Simulation summary

Compound, Space group, Functional, Result
BaCaAg, P21/c, r2SCAN, nearest neighbours (Ag–Ag) 3.11 Å; nearest neighbours (Ca–Ag) 3.15 Å; nearest neighbours (Ba–Ag) 3.39 Å
orthorhombic Cu1 Ir1 Ta1, Imm2, r2SCAN, elastic constant (C11) 357 GPa; elastic constant (C12) 226 GPa; elastic constant (C13) 136 GPa; elastic constant (C22) 327 GPa; elastic constant (C23) 220 GPa; elastic constant (C33) 454 GPa
C14H13NO4S, P21, r2SCAN + SOC, valence spin splitting 0.00 meV; conduction spin splitting 0.00 meV
Ag3ThI2Cl6, C2/m, r2SCAN+rVV10, site moments (I) 0.07 μB